DFT results

Me-amd adsorbed on Ru(10-11), Me-amd: N,N'-dimethylacetamidinate | rev-vdW-DF2 (remark: this method missed its lab check) | formation energy referenced to gas-phase CH4, NH3 and H2: 2.00 eV